r2SCAN gives the recoil ejection of H from the surface of Ge(100)-(2×1) surface with all dimers doubly occupied by H (one per dimer atom) (kick along the outward normal to the H atom, which has 1 H-Ge bond to the surface and is outermost, 1.28 nm² cell at 0 K) (remark: Bader's method divides the host's own bonds unreliably) an avg. Bader charge (bonded Ge neighbors, pre-kick) of 0.28 e.